Task: estimate the optB88-vdW//rev-vdW-DF2 result for the reaction Ru(C6H6)(chd)* → Ru(cyclo[CCHCHCHCHCH])(chd)* + H* on Al-terminated RuAl(100) precovered with 4.3 C2H5 per nm² (1.61 nm² cell, chd: 1,3-cyclohexadiene) (remark: the same calculation in rev-vdW-DF2 missed its lab check on clean surfaces' barriers; the barrier may be too high, as the path starts above the reactants' lowest state; the barrier may be too low, as DFT didn't follow the whole path).
Answer: forward activation barrier from the adsorbed reactant 1.65 eV, ETS relative to the gas-phase reactant 0.91 eV and coverage-induced shift of the transition-state energy from its clean-surface value, both relative to the gas phase 0.99 eV

Q: What does optB88-vdW//rev-vdW-DF2 give for BH₃* → BH₂* + H* on Rh(211) already carrying 10.3 × 10¹⁴ B adatoms/cm² (1.07 nm² cell) (remark: the same calculation in rev-vdW-DF2 missed its lab check on clean surfaces' barriers)?
A: The forward activation barrier from the adsorbed reactant is 0.33 eV, the Ea,rev (from separately adsorbed products) is 0.72 eV, the ETS relative to the gas-phase reactant is -2.07 eV and the coverage-induced shift of the transition-state energy from its clean-surface value, both relative to the gas phase is 0.26 eV.

Q: What does r²SCAN+rVV10//rev-vdW-DF2 give for HCHO* → CH₂* + O* on Ir(100) (remark: the same calculation in rev-vdW-DF2 missed its lab check)?
A: The forward activation barrier from the adsorbed reactant is 0.92 eV and the ETS relative to the gas-phase reactant is -0.91 eV.

Q: What does optB88-vdW//rev-vdW-DF2 give for the reaction Ru(C2H5)Cp(CO)2* → Ru(C2H5)(CO)2* + (Cp)* on Ru(0001) precovered with 7.5 CO per nm² (1.59 nm² cell) (remark: the same calculation in rev-vdW-DF2 missed its lab check on clean surfaces' barriers; DFT didn't follow the whole path)?
A: The forward activation barrier from the adsorbed reactant is 1.85 eV and the ETS relative to the gas-phase reactant is -0.44 eV.